Simulation summary

We ran PET-MAD-S 1.6 (machine-learned potential) on InGaAl8As4P6 (Pm, no. 6) and found that its compression modulus is 72 GPa.
We ran r2SCAN meta-GGA on LiLuNiGe (F-43m, cubic) and found that its compression modulus is 106 GPa.
When V2In2C (P63/mmc) is calculated with PET-OMat-S (machine-learned potential), the compression modulus is 109 GPa.
We ran MACE-MPA-0 (machine-learned potential) on LiTaPt$_2$ (P4/mmm, tetragonal) and found that its compression modulus is 121 GPa.
We ran EAM (force field) on Pt3CuNi4 (Pmm2) and found that its compression modulus is 195 GPa.
We ran MACE-MPA-0 (machine-learned potential) on Cr$_4$PtPd$_2$Ni$_3$ (P4mm, tetragonal) (remark: not the ground state) and found that its compression modulus is 159 GPa.
When CaLaFe4Si4 (P4/mmm) (on the lattice of CaLaFe4Ge4) is calculated with DFT (PBEsol), the compression modulus is 73 GPa.
When Nb$_2$MoAl (P4$_2$/mmc, tetragonal) is calculated with PET-MAD-S 1.6 (machine-learned potential), the compression modulus is 162 GPa.